DFT results

According to r2SCAN meta-GGA, the (21-30) surface of wurtzite BP (P63mc) has a surface energy of 1.73 J/m². At the r2SCAN meta-GGA level, the AlNiCo3Si3(01-1) surface (P1, triclinic) (spin polarization neglected) shows a surface energy of 2.20 J/m². According to r2SCAN meta-GGA, the Heusler TiCo2Si(111) surface has a surface energy of 2.75 J/m². According to r2SCAN meta-GGA, the PtIrMn2(212) surface (P4/mmm, tetragonal) has a surface energy of 2.24 J/m². According to r2SCAN meta-GGA, a (201) slab of lautite (CuAsS) has a surface energy of 0.46 J/m². According to r2SCAN meta-GGA, the pyrite-type germanium dioxide(111) surface has a surface energy of 0.80 J/m². According to r2SCAN meta-GGA, the CoReB(011) surface (Pnma, orthorhombic) (spin polarization neglected) has a surface energy of 3.39 J/m². According to r2SCAN meta-GGA, the AlNiSb(110) surface (F-43m, cubic) (spin polarization neglected) has a surface energy of 0.89 J/m².